Computed values

Formula	Symmetry	Case	Method	N(E) within ~0.4 eV of EF [states/eV per atom]	Strain energy per atom [meV/atom]	σ (uniaxial, tension positive) [GPa]
Ga3Al3N4As2	Pmm2	ε_[010] = +2%, uniaxial	r2SCAN meta-GGA	0.085	2.836	3.359